With scalar-relativistic r2SCAN, we obtain for a two-atom system of uncharged Ca and Kr in free space (lowest-energy state found, μ > 0 for Kr(δ+) polarity) a dipole at 3.25 Å internuclear separation of 2.32 D, a dipole at 3.5 Å internuclear separation of 1.75 D, a dipole at 3.75 Å internuclear separation of 1.23 D and a dipole at 4 Å internuclear separation of 0.82 D.
With scalar-relativistic r2SCAN, we obtain for a two-atom system of uncharged Be and Hg in free space (lowest-energy state found, μ > 0 for Hg(δ+) polarity) a dipole at 0.15 Å internuclear separation of -0.36 D, a dipole at 0.2 Å internuclear separation of -0.51 D, a dipole at 0.25 Å internuclear separation of -0.78 D, a dipole at 0.3 Å internuclear separation of -1.08 D, a dipole at 0.35 Å internuclear separation of -1.17 D and a dipole at 0.4 Å internuclear separation of -1.08 D.
With ωB97X-D3(BJ), we obtain for gaseous VO(C2H5)Cl2 a μ of 2.64 D.
Calculations on gaseous Zr(NMe2)3(SH) with PBE0-D3(BJ) yield a molecular dipole moment of 3.22 D, an E(HOMO) of -6.22 eV, a computed E<sub>gap</sub> (HOMO-LUMO) of 5.81 eV, a zero-point vibrational correction of 663.2 kJ mol⁻¹, a standard molar entropy at 298 K of 581 J/(mol K) and an ω of the strongest IR band (harmonic) of 2977 cm⁻¹.
Calculations on gaseous InClI (name: chloroiodoindium) with ωB97M-V without VV10//ωB97X-D3(BJ) yield a dipole moment μ of 2.31 D.
Calculations on gaseous Hf(MeCp)(NMe2)2 (name: bis(dimethylamido)(methylcyclopentadienyl)hafnium) with ωB97M-V without VV10//ωB97X-D3(BJ) yield a dipole moment μ of 0.29 D.
With ωB97M-V without VV10//ωB97X-D3(BJ), we obtain for gaseous iPr (name: isopropyl radical) a dipole moment μ of 0.22 D.
With PBE0-D3(BJ), we obtain for gaseous InMe2(CH2tBu) a molecular dipole moment of 0.23 D, an E(HOMO) of -6.67 eV, a computed E<sub>gap</sub> (HOMO-LUMO) of 5.82 eV, a zero-point vibrational correction of 574.4 kJ mol⁻¹, a standard molar entropy at 298 K of 488 J/(mol K) and an ω of the strongest IR band (harmonic) of 3111 cm⁻¹.
With PBE0-D3(BJ), we obtain for gaseous MoF5(NHtBu) a molecular dipole moment of 5.58 D, an E(HOMO) of -8.66 eV, a computed E<sub>gap</sub> (HOMO-LUMO) of 4.27 eV, a zero-point vibrational correction of 396.4 kJ mol⁻¹, a standard molar entropy at 298 K of 483 J/(mol K) and an ω of the strongest IR band (harmonic) of 726 cm⁻¹.
Calculations on gaseous Si2H6O (SMILES [SiH3]O[SiH3]) (from the crystal with space group P212121, 4 formula units per primitive cell) with rev-vdW-DF2 yield a μ of 0.30 D, a smallest harmonic vibrational wavenumber ν̃_min of 29 cm⁻¹ and a mean Si-O bond length of 1.647 angstrom.
With ωB97M-V without VV10//ωB97X-D3(BJ), we obtain for gaseous GaMe3(OH2) (name: aquatrimethylgallium) a dipole moment μ of 3.00 D.
Calculations on gaseous Nb(NtBu)H (name: (tert-butylimido)hydridoniobium) with ωB97M-V without VV10//ωB97X-D3(BJ) yield a dipole moment μ of 2.75 D.
With PBE0-D3(BJ), we obtain for gaseous HfCl2(NH2)2 a molecular dipole moment of 3.12 D, an E(HOMO) of -7.82 eV, a computed E<sub>gap</sub> (HOMO-LUMO) of 6.93 eV, a zero-point vibrational correction of 135.2 kJ mol⁻¹, a standard molar entropy at 298 K of 402 J/(mol K) and an ω of the strongest IR band (harmonic) of 471 cm⁻¹.
Calculations on gaseous SiI(CH3)3 with ωB97X-D3(BJ) yield a μ of 2.63 D.
With scalar-relativistic r2SCAN, we obtain for a two-atom system of uncharged Zn and Nb in free space (lowest-energy state found, μ > 0 for Nb(δ+) polarity) a dipole at 1.3 Å internuclear separation of 4.82 D, a dipole at 1.4 Å internuclear separation of 2.29 D, a dipole at 1.5 Å internuclear separation of 2.40 D, a dipole at 1.6 Å internuclear separation of 2.32 D, a dipole at 1.8 Å internuclear separation of 1.87 D and a dipole at 2 Å internuclear separation of 1.24 D.
Calculations on gaseous IrH(chd) (chd: 1,3-cyclohexadiene) with ωB97X-D3(BJ) yield a μ of 2.55 D.